PBEsol run on V2MnIr2Ru in I4mm (remark: doubtful: the cell and its end members may not have kept one structure) finished: energy of mixing from V2MnRu3 and V2MnIr3 in the P4/mmm structure = -4.276 meV/atom